{"compound": "Co in place of Si at the coincidence-lattice heterointerface of C54 TiSi2(001) and a graphene bilayer", "system": "solute density 1 per 0.59 nm², commensurate at 1:4 surface cells, rotated through 0.1°, graphene lattice strained by -2.8% and -3.4%, axes labelled so a < b < c", "method": "r²SCAN+rVV10", "remark": "not checked against measurements; an idealized interface, with no sites tried inside the graphene; the fracture surfaces are metastable", "fracture-surface segregation energy of a substitutional solute relative to bulk TiSi2, solute on the TiSi2 side (negative if bound) [eV]": -2.25}